DFT results

Q: What does DFT-HSE06 give for TaWCr₂ (1 1 0) in Fm3̄m (8.6 Å film)?
A: The electronic density of states near the Fermi level (within about 0.2 eV) is 0.637 states/eV per atom.

Q: What does BLYP give for Pd₃AuCu (0 0 1) in C2/c (4.5 Å film)?
A: The E_vac − EF is 4.9 eV.

Q: What does DFT-HSE06 give for GaAlTe₃ in Cc?
A: The calculated direct gap Eg,dir is 1.830 eV.

Q: What does PET-OMat-S (machine-learned potential) give for CrIr₂Pd (112̄0) in R3̄m (8.0 Å film)?
A: The specific surface energy is 2.4 J m⁻².

Task: estimate the TPSS result for HgAlBSnO₆ in R3 (remark: doubtful: it includes the strain energy of another functional's geometry).
Answer: ΔEf -1.7 eV/atom

Task: estimate the DFT-r2SCAN result for Ca₂Mg₅Y (1 0 0) in I4/mmm (13.3 Å film).
Answer: specific surface energy 0.7 J m⁻²

Q: What does DFT-HSE06 give for Zn-site Ge in trirutile ZnTa₂O₆ (1 in 4)?
A: The cell parameter a is 4.764 Å, the lattice parameter c is 9.278 Å, the mean dopant–neighbour distance over the 6 closest atoms is 2.216 Å and the relative change in volume per atom is 1.791 %.

Q: What does rev-vdW-DF2 give for Cu3AgBr2Cl6 in Cm?
A: The magnetization M is 0.2 μ_B/atom.

Q: What does HISS give for the (10-11) surface of Zr2N2Se in P63/mmc (6.1 Å film)?
A: The electron affinity is 4.7 eV.

Task: estimate the SG4 result for a neutral Ru vacancy in RuIr3 in P4/mmm (32-atom cell).
Answer: electronic density of states near the Fermi level (within about 0.4 eV) 0.957 states/eV per atom

Q: What does DFT-PBEsol give for SrCoO₆At (112̄0) in P312 (5.2 Å film)?
A: The electron affinity is 5.3 eV.

Task: estimate the DFT-r2SCAN result for Ba-site Rb (12-fold site) in Ba₂CaAu in R3m (7.14% Rb).
Answer: electronic density of states near the Fermi level (within about 0.4 eV) 1.038 states/eV per atom